At the rVV10 level, GaInS3 (Cmc21, No. 36) shows a highest Gamma-point phonon wavenumber of the calculated cell of 359.9 1/cm.

According to r2SCAN meta-GGA, B3AsPSb (Cm) has a highest Gamma-point phonon wavenumber of the calculated cell of 759.3 1/cm and a mixing enthalpy with respect to Imm2 B3As2Sb and Imm2 B3P2Sb of 3.205 meV/atom.

According to DFT (PBEsol), Hg3ZnTe4 (Amm2, No. 38) has a highest Gamma-point phonon wavenumber of the calculated cell of 162.5 1/cm.

According to r2SCAN meta-GGA, NiAl2 (Fm-3m, No. 225) has a highest Gamma-point phonon wavenumber of the calculated cell of 334.6 1/cm.

According to r2SCAN meta-GGA, Zr2Rh2BiSb (P-4m2, No. 115) has a highest Gamma-point phonon wavenumber of the calculated cell of 216.7 1/cm and a mixing enthalpy with respect to F-43m ZrRhSb and F-43m ZrRhBi of 2.040 meV/atom.

At the HSE06 hybrid DFT level, La2O2BrI (P4mm, No. 99) shows a highest Gamma-point phonon wavenumber of the calculated cell of 532.8 1/cm.

At the DFT (PBEsol) level, Sr2MgN6C6O6 (R-3) shows a highest Gamma-point phonon wavenumber of the calculated cell of 1555 1/cm.

According to PET-OMat-S (machine-learned potential), L12-ordered Pt3Co has a highest Gamma-point phonon wavenumber of the calculated cell of 212.3 1/cm.

According to DFT (PBEsol), BaPbGa2Al2Se8 (P422, No. 89) has a highest Gamma-point phonon wavenumber of the calculated cell of 386.7 1/cm and a mixing enthalpy with respect to P4/nbm PbGaAlSe4 and P4/nbm BaGaAlSe4 of 2.875 meV/atom.

According to HSE06 hybrid DFT, Li2SOH2 (Pmn21, No. 31) (remark: doubtful: two programs disagree under PBEsol) has a highest Gamma-point phonon wavenumber of the calculated cell of 3785 1/cm.

According to HSE06 hybrid DFT, Al4Se5S (P1, No. 1) has a highest Gamma-point phonon wavenumber of the calculated cell of 431.9 1/cm and a mixing enthalpy with respect to Cc Al2Se3 and Cc Al2S3 of 5.833 meV/atom.

At the HSE06 hybrid DFT level, monoclinic Ba2BiSbO6 shows a highest Gamma-point phonon wavenumber of the calculated cell of 699.9 1/cm and a mixing enthalpy with respect to P-1 BaBiO3 and P-1 BaSbO3 of -142.7 meV/atom.

According to PET-OMat-S (machine-learned potential), Ni2Pt2Al (C2/m, No. 12) has a highest Gamma-point phonon wavenumber of the calculated cell of 321.6 1/cm and a mixing enthalpy with respect to I4/m Ni4Al and I4/m Pt4Al of -74.43 meV/atom.

At the PET-OMAD-S (machine-learned potential) level, In4Bi3Sb (P-43m, No. 215) shows a highest Gamma-point phonon wavenumber of the calculated cell of 160.3 1/cm and a mixing enthalpy with respect to F-43m InSb and F-43m InBi of 3.291 meV/atom.

At the r2SCAN meta-GGA level, SSe2 (P41212) shows a highest Gamma-point phonon wavenumber of the calculated cell of 263.5 1/cm.

According to DFT-LDA, Pb4Se3Te (C2/m, No. 12) has a highest Gamma-point phonon wavenumber of the calculated cell of 137.1 1/cm.

According to DFT (PBEsol), Ti2RuSi2 (C2/m, No. 12) has a highest Gamma-point phonon wavenumber of the calculated cell of 513.3 1/cm.

At the DFT (PBEsol) level, MgMn2O3 (C2/m, No. 12) shows a highest Gamma-point phonon wavenumber of the calculated cell of 478.0 1/cm and a maximum spin magnetic moment on a single atom of 4.131 μ_B.

According to HSE06 hybrid DFT, Co3IrGe4 (Pm, No. 6) has a highest Gamma-point phonon wavenumber of the calculated cell of 325.2 1/cm, a mixing enthalpy with respect to Pnma CoGe and Pnma IrGe of -16.66 meV/atom and a density of electronic states g(E) within roughly 0.4 eV on either side of the Fermi level of 0.233 states/eV per atom.

According to HSE06 hybrid DFT, Na2Al2SeS3 (P1, No. 1) has a highest Gamma-point phonon wavenumber of the calculated cell of 505.8 1/cm and a mixing enthalpy with respect to C2/c NaAlSe2 and C2/c NaAlS2 of 2.555 meV/atom.

At the DFT (PBEsol) level, marcasite-type RuSb2 shows a highest Gamma-point phonon wavenumber of the calculated cell of 248.8 1/cm.

At the r2SCAN meta-GGA level, ScAlN2 (Cmmm, No. 65) shows a highest Gamma-point phonon wavenumber of the calculated cell of 792.2 1/cm.

At the DFT (PBEsol) level, cubic BAs (F-43m, No. 216) shows a highest Gamma-point phonon wavenumber of the calculated cell of 692.6 1/cm.

According to r2SCAN meta-GGA, SiGeO4 (I-4, No. 82) has a highest Gamma-point phonon wavenumber of the calculated cell of 1110 1/cm and a mixing enthalpy with respect to I-42d SiO2 and I-42d GeO2 of 10.82 meV/atom.